a single C atom adsorbed on a suspended 2H-MoS2 monolayer was studied in HSE06 (remark: the same atoms are lower as another defect; such sites, shapes and spins missed their lab check), where its d(C–S) to the nearest neighbour at q = -1 equals 1.78 Å and its Bader net charge on carbon in charge state -1 equals -0.60 e.